We ran r2SCAN+rVV10 on a fcc Pt (111)/triclinic In4Sn3O12 (001) junction (remark: this method failed a lab check: work of separation) and found that its interfacial work of separation is 1.48 J m-2.

We ran r2SCAN+rVV10 on a rhombohedral Ni3Se2 (01-12)/tetragonal BaTe3 (100) junction (remark: this method failed a lab check: work of separation) and found that its interfacial work of separation is 0.793 J m-2.